At the TASK level, interstitial H near the interface of amorphous HfO2 on amorphous SiO2 (4.0 Å into the amorphous HfO2 from interface 2, bonded to 1 O at charge +1, bonded to 3 Hf at charge -1) (remark: one site in one model; a metastable level in HSE06; the H stays a proton, with its electrons on the stack's own atoms; not converged with the cell's size; its depth differs with its charge; the same calculation in HSE06 missed its lab check) shows a 0/-1 CTL referenced to the VBM of amorphous HfO2 of 2.27 eV.